Computed values

A Nb$_\text{In}$ center (site 2 of 2) in Ti$_2$In$_5$ [P4/mbm, #127] (x_Nb = 5%) was studied in PBEsol, where its density of states N(E) averaged over approximately E$_F$ ± 0.4 eV equals 0.718 states/eV per atom.
Ba2Pt6BSb [R-3m] was studied in PBEsol (remark: doubtful: it relaxed to a cell whose proportions differ from the given one's by over 8%), where its density of states N(E) averaged over approximately E$_F$ ± 0.4 eV equals 0.407 states/eV per atom.
BaCuPd$_2$O$_4$ [Ama2, #40] was studied in LDA, where its density of states N(E) averaged over approximately E$_F$ ± 0.4 eV equals 0.506 states/eV per atom.
Within SOGGA11, a neutral C$_\text{i}$ center in PuPb$_2$ [I4$_1$/amd, #141] (24 atoms per supercell) is found to have a density of states N(E) averaged over approximately E$_F$ ± 0.4 eV of 2.203 states/eV per atom, a spin polarization P close to the Fermi level of 75.08 %, a cell spin magnetic moment of 42.33 μB and a maximum local spin moment of 5.291 μB.
Se substituting for B in Ir3NiB3 [R-3] (8.33% Se) was studied in HSE06, where its density of states N(E) averaged over approximately E$_F$ ± 0.4 eV equals 0.259 states/eV per atom.
Within vdW-DF2, a Bi$_\text{Ti}$ center (site 1 of 2) in ZrTi$_3$N$_4$ [Pmmm, #47] (on 1 of 12 sublattice sites) is found to have a density of states N(E) averaged over approximately E$_F$ ± 0.4 eV of 0.383 states/eV per atom.
Within TM, Mo$_4$C$_3$ [R3m, #160] (remark: doubtful: the average over energy may be far from the value at the Fermi level itself, and can even change the other way) is found to have a density of states N(E) averaged over approximately E$_F$ ± 0.4 eV of 0.568 states/eV per atom.
Within r²SCAN, a Zr$_\text{Nb}$ center in 2H-niobium(IV) selenide [P6$_3$/mmc, #194] (on 1 of 8 sublattice sites) (remark: doubtful: the cells may differ in a second way, such as a distortion that only some of them made, so their differences needn't come from the stated change) is found to have a density of states N(E) averaged over approximately E$_F$ ± 0.4 eV of 0.601 states/eV per atom.
Fe substituting for Al (site 2 of 2) in Sc9Al3N2 [P-3m1] (1 in 6) was studied in r²SCAN, where its density of states N(E) averaged over approximately E$_F$ ± 0.4 eV equals 0.695 states/eV per atom, its spin polarization P close to the Fermi level equals -14.84 %, its cell spin magnetic moment equals 0.428 μB and its maximum local spin moment equals 3.120 μB.
A neutral v$_\text{In}$ center in Sc$_4$Ir$_2$In [R$\bar{3}$m, #166] (49 atoms per supercell) was studied in r2SCAN+SOC, where its density of states N(E) averaged over approximately E$_F$ ± 0.4 eV equals 0.595 states/eV per atom.
Hf2Ni4ZnAl [P-3m1] was studied in PBEsol, where its density of states N(E) averaged over approximately E$_F$ ± 0.4 eV equals 0.600 states/eV per atom.
Within PBEsol, a neutral v$_\text{B}$ center (8-fold site) in ScRh$_3$B$_4$ [P6$_3$/m, #176] (32 atoms per supercell) is found to have a density of states N(E) averaged over approximately E$_F$ ± 0.4 eV of 0.262 states/eV per atom.